compound	functional	remark	result
Mg₄Ta₂O₉(0001) (P-3c1) on MgTe(10-10) (P6₃mc)	r2SCAN+rVV10	-	work per unit area to separate the interface into two free surfaces 1.07 J/m²; shortest interatomic distance across the interface 2.06 Å; interfacial dipole shift -3.23 eV
Fd-3m Si(100) on Fm-3m PbSe(100)	r2SCAN+rVV10	-	work per unit area to separate the interface into two free surfaces 0.988 J/m²; shortest interatomic distance across the interface 2.29 Å; interfacial dipole shift 0.506 eV
P-3m1 Ni2In3(10-10) on C2/m Ta2Te3(20-1)	r2SCAN+rVV10	-	work per unit area to separate the interface into two free surfaces 0.881 J/m²; shortest interatomic distance across the interface 2.54 Å; contact potential difference (CPD) -0.508 eV
HfSe₃(101) (P2₁/m) on GaAs(100) (F-43m)	r2SCAN+rVV10	-	work per unit area to separate the interface into two free surfaces 0.351 J/m²; shortest interatomic distance across the interface 2.43 Å; interfacial dipole shift 0.692 eV
Pb(111) bonded to S-terminated Ti₂SC(0001)	r2SCAN+rVV10	-	reversible work per unit area to separate the interface into two free surfaces 1.08 J/m²; W_adh (upper limit 2 × metal surface energy) 0.931 J/m²; equilibrium contact angle 0 degrees; separation between the metal and substrate slabs 2.63 Å
CuMnAs(100) (P4/nmm) on Ba₂Bi₂O₅(100) (P2₁/c)	r2SCAN+rVV10	this method failed a lab check: work of separation	work per unit area to separate the interface into two free surfaces 1.07 J/m²
Fm-3m SnF3(111) on P63mc PbI2(0001) [4H polytype]	r2SCAN+rVV10	-	work per unit area to separate the interface into two free surfaces 0.147 J/m²; shortest interatomic distance across the interface 3.39 Å; interfacial dipole shift 0.225 eV
Ge₂As₂Te₅(0001) (P-3m1) on Ge(111) (Fd-3m)	r2SCAN+rVV10	-	work per unit area to separate the interface into two free surfaces 0.982 J/m²; shortest interatomic distance across the interface 3.24 Å; interfacial dipole shift -0.503 eV
Pnma Nb2C(100) on P3121 Se(10-10)	r2SCAN+rVV10	this method failed a lab check: work of separation	work per unit area to separate the interface into two free surfaces 3.86 J/m²
Pd(110) (Fm-3m) on AgI(110) (F-43m)	r2SCAN+rVV10	this method failed a lab check: work of separation	work per unit area to separate the interface into two free surfaces 1.70 J/m²
Fm-3m Na2O(111) on P63mc CdBr2(0001) [4H polytype]	r2SCAN+rVV10	-	work per unit area to separate the interface into two free surfaces 0.258 J/m²; shortest interatomic distance across the interface 3.33 Å; interfacial dipole shift -0.731 eV
LiBr(100) (Fm-3m) on InP(100) (F-43m)	r2SCAN+rVV10	-	work per unit area to separate the interface into two free surfaces 0.328 J/m²; shortest interatomic distance across the interface 2.60 Å; interfacial dipole shift -0.0332 eV